Computed values

Within HSE06-D3(BJ)//r2SCAN+rVV10, the etch step (*Si)SiF3 + HF(g) → *SiH + SiF4(g) (HF breaking the last Si-Si back bond; once the site has reacted with 2 HF) on H-terminated Si(110) (one H per surface Si atom) (1.25 nm² surface cell) (remark: not checked against measurements) is found to have an initial-state adsorption energy Ead (negative for binding) of -0.18 eV.